First-principles data

Within DFT-LDA, a neutral titanium-on-aluminum antisite defect (Ti_Al) in AlTiN (I-4m2) (30-atom cell) (remark: doubtful: the average over energy may be far from the value at the Fermi level itself, and can even change the other way) is found to have an average DOS within approximately ±0.4 eV of the Fermi level of 0.546 states/eV per atom. A calcium-for-barium substitution (Ca_Ba) in trigonal BaSi2 (P-3m1) (11.1% Ca) was studied in HSE06 hybrid DFT, where its average DOS within approximately ±0.4 eV of the Fermi level equals 0.191 states/eV per atom. Al6Cu2MoNb3 (P3m1) was studied in r2SCAN meta-GGA, where its average DOS within approximately ±0.4 eV of the Fermi level equals 0.308 states/eV per atom and its mixing energy relative to Nb2CuAl3 and Mo2CuAl3 in the P63/mmc structure equals -11.13 meV atom⁻¹. Within r2SCAN meta-GGA, Ni4PtPdB2 (Amm2) is found to have an average DOS within approximately ±0.4 eV of the Fermi level of 0.701 states/eV per atom, a GH of 52.45 GPa, a Young's modulus (Voigt–Reuss–Hill average) of 146.4 GPa, a mixing energy relative to PtNi2B and PdNi2B in the Cmcm structure of -0.587 meV atom⁻¹, a Poisson's ratio (Hill) of 0.395 and a polycrystalline longitudinal sound velocity of 5.202 km s⁻¹. Within HSE12s, a lutetium-for-niobium substitution (Lu_Nb) in L10 IrNb (1 in 16) is found to have an average DOS within approximately ±0.4 eV of the Fermi level of 0.677 states/eV per atom. Within HSEsol, Ga substituting for B (3-fold site) in Ti3B4 (C2/m) (1 in 20) is found to have an average DOS within approximately ±0.4 eV of the Fermi level of 0.247 states/eV per atom. Within MS0, BiAgLa2 (P4/mmm) is found to have an average DOS within approximately ±0.4 eV of the Fermi level of 0.829 states/eV per atom. Within rVV10, a neutral Pt-on-S antisite (next to 3 Nb) in PtNb2S4Se2 (C2/m) (27-atom cell) is found to have an average DOS within approximately ±0.4 eV of the Fermi level of 0.207 states/eV per atom. Within MN15-L, TaSi2 (P3212) is found to have an average DOS within approximately ±0.4 eV of the Fermi level of 0.277 states/eV per atom. A neutral Co-on-Fe antisite (next to 4 Fe, 4 Mn and 4 Ni) in MnFe4CoNi2 (P2/m) (32-atom cell) was studied in vdW-DF2 (remark: doubtful), where its average DOS within approximately ±0.4 eV of the Fermi level equals 1.267 states/eV per atom, its near-EF spin polarization equals -0.70 %, its net spin magnetisation per cell equals 30.8 μ_B and its largest on-site spin moment equals 2.139 μ_B. Within HSE06 hybrid DFT, Ta substituting for Ti in TiIrGe (P63/mmc) (1 in 12) is found to have an average DOS within approximately ±0.4 eV of the Fermi level of 0.440 states/eV per atom. A neutral scandium vacancy (V_Sc) in BiSc6O12 (R-3) (38-atom cell) was studied in DFT (PBEsol) (remark: doubtful: this method may have relaxed the cell to another structure than the given one), where its average DOS within approximately ±0.4 eV of the Fermi level equals 0.660 states/eV per atom. Within DFT (PBEsol), A15 GaNb3 is found to have an average DOS within approximately ±0.4 eV of the Fermi level of 1.270 states/eV per atom. Within TM, a neutral arsenic vacancy (V_As) in Pd5ZrAs (P4/mmm) (28-atom cell) is found to have an average DOS within approximately ±0.4 eV of the Fermi level of 0.255 states/eV per atom. BiIn2Ni6Sb (P-6m2) was studied in HSE06 hybrid DFT, where its average DOS within approximately ±0.4 eV of the Fermi level equals 0.383 states/eV per atom. Within DFT (PBEsol), Cr3Rh5 (Amm2) (remark: doubtful) is found to have an average DOS within approximately ±0.4 eV of the Fermi level of 0.954 states/eV per atom, a GH of 154.5 GPa, a Young's modulus (Voigt–Reuss–Hill average) of 388.1 GPa, a largest on-site spin moment of 0.994 μ_B, a Poisson's ratio (Hill) of 0.256 and a polycrystalline longitudinal sound velocity of 6.554 km s⁻¹.